{"formula": "atomic Cl on N-precovered Mo(110) (8.0 N/nm²)", "case": "1.12 nm² cell", "xc": "rev-vdW-DF2", "shortest bond from adsorbate Cl to surface Mo [Å]": 2.49}